Simulation summary

According to DFT (LDA), ZrRhSi (space group #62) has a density of states within about 0.4 eV of the Fermi level of 0.641 states/eV per atom.
According to DFT-PBEsol, LiNa$_{2}$BiCl$_{6}$ (space group #146) has a lowest optical phonon at the zone centre (negative if imaginary) of 71.81 cm⁻¹, a mean electronic relative permittivity of 3.330, a long-wavelength refractive index (mean over directions) of 1.825 and a birefringence (extraordinary less ordinary index) of 0.006.
At the DFT-r2SCAN level, Mo$_{4}$Al (space group #87) shows a volume of 15.4 Å³ per atom.
According to SevenNet-0+D3(BJ) (machine-learned potential), Rb$_{2}$AsOF$_{5}$ (space group #107) has an energy of formation of -2.38 eV per atom.
At the WC level, Sr$_{2}$LuSbO$_{6}$ (space group #12) (remark: doubtful: it includes the strain energy of another functional's geometry) shows an energy of formation of -2.76 eV per atom.
Measurements on KN3 (I4/mcm) find a formation enthalpy of -0.33 kcal/mol. At the WC level, KN$_{3}$ (space group #166) shows an energy of formation of -0.32 eV per atom.
At the PET-OMAD-S (machine-learned potential) level, ScZrN$_{2}$ (space group #123) ([110] axis strained uniaxially by -1.5%) shows an energy relative to the unstrained cell of 3.848 meV/atom and a uniaxial stress, positive in tension of -7.400 GPa.
At the BLYP level, TaPt3 (space group Pm-3m) shows a calculated band gap of 0.00 eV.
According to DFT-PBEsol, KAg2PS4 (space group I-42m) (remark: without LO-TO splitting) has a top optical phonon of 517 cm⁻¹.
At the DFT-r2SCAN level, Zn3SSe2 (space group P3m1) shows a volume of 21.6 Å³ per atom.
At the MACE-MPA-0 (machine-learned potential) level, Rh$_{4}$Ni (space group #71) shows an energy of formation of 0.02 eV per atom.
At the PET-OMat-S (machine-learned potential) level, RuNbCN (space group Amm2) shows a volume of 10.7 Å³ per atom.
At the HISS+SOC level, YTi2 (space group R-3m) (on the lattice of YSc2) shows a density of states within about 0.2 eV of the Fermi level of 0.911 states/eV per atom and a mean Fermi velocity of 2.472 10⁵ m/s.
At the DFT-HSE06 level, Sr$_{2}$HfO$_{4}$ (space group #55) (+1.5% isotropic strain within the (001) plane) shows a calculated band gap of 5.01 eV.
According to DFT-PBEsol, MoNiSn (space group #194) has a density of states within about 0.2 eV of the Fermi level of 1.217 states/eV per atom, a shear modulus (Hill average) of 74.80 GPa, a Young's modulus (Hill average) of 199.2 GPa, an elastic constant C11 of 295.9 GPa, an elastic constant C12 of 169.1 GPa and an elastic constant C13 of 128.0 GPa.
According to BEEF-vdW, HfPtSe2Te2 (space group Pm) has a density of states within about 0.2 eV of the Fermi level of 0.184 states/eV per atom.